DFT results

We ran DD-PBE0 on HSE06 geometries on a C_i center in Si (elemental silicon) (charge +1, spin 1/2, about C2v symmetry, nucleus: Si with 4 Si at 2.35 to 2.36 Å, 7.02 Å from the atom with the most spin, mean of 4 alike) and found that its Voronoi spin population of the atom is 0.007 electrons.

When an Au_i center in beta-trisilicon tetranitride [P63/m] (charge -2, spin 1/2, about Cs symmetry, nucleus: Si with 4 N at 1.68 to 1.74 Å, 5.54 Å from the atom with the most spin) is calculated with DD-PBE0 on HSE06 geometries (remark: this charge is never the stable one), the Voronoi spin population of the atom is 0.004 electrons.

We ran r²SCAN on HSE06 geometries on a Vac_C center in 4H-carborundum [P63mc] (4H polytype, charge +1, spin 1/2, on the quasi-cubic site of C, about Cs symmetry, nucleus: Si with 4 C at 1.88 to 1.90 Å, 3.03 Å from the atom with the most spin, mean of 2 alike) and found that its Voronoi spin population of the atom is 0.011 electrons.

We ran r²SCAN on HSE06 geometries on a Sc_Hf center in monoclinic hafnium dioxide [P21/c] (charge 0, spin 1/2, about C1 symmetry, nucleus: Hf with 7 O at 2.03 to 2.21 Å, 2.14 Å from the atom with the most spin) (remark: a lower, rearranged state exists) and found that its Voronoi spin population of the atom is -0.014 electrons.